Simulation summary

According to DFT (r2SCAN), Fe substituting for Li in Li2O (Fm-3m) (1 in 32) has a cell spin magnetic moment of 3 Bohr magnetons and a largest on-site spin moment of 2.478 Bohr magnetons. At the B1WC level, Pb_Te[0] (site 1 of 2) in orthorhombic CdPb3SeTe3 (Pmmm, no. 47) (32 atoms/cell) (remark: doubtful) shows a cell spin magnetic moment of 2 Bohr magnetons. At the DFT-PBEsol level, Si substituting for P in In3P2O8 (I-43d) (1 in 8) shows a cell spin magnetic moment of 0.999 Bohr magnetons and a largest on-site spin moment of 0.037 Bohr magnetons. According to DFT (LDA), Co_Cu in monoclinic Al2Cu2SSe3 (C2, no. 5) (with 8.33% cobalt) has a cell spin magnetic moment of 2 Bohr magnetons and a largest on-site spin moment of 1.740 Bohr magnetons.